Computed values

formula  case  method  remark  adsorption energy prior to reaction (negative values indicate binding) [eV]  E<sub>rxn</sub> (non-interacting reactants to non-interacting products) [eV]  net energy change for adsorption plus surface reaction, starting from separated reactants and excluding product desorption [eV]  energy of desorption of the volatile reaction product [eV]
α-cristobalite SiO<sub>2</sub>(101) with a single-silanol density of 4.9 nm⁻²  reaction O-Sn(NMe2)3* + H2S → O-Sn(NMe2)2(SH)* + HNMe2 (co-reactant's ligand exchange; following O-H* + Sn(NMe2)4 → O-Sn(NMe2)3* + HNMe2; the grafted Sn is bonded to one O of the surface), 1.63 nm² cell  HSE06-D3(BJ)//r²SCAN+rVV10 with a ωB97M-V cluster correction  not checked against measurements  -0.54  -0.65  -0.65  0.00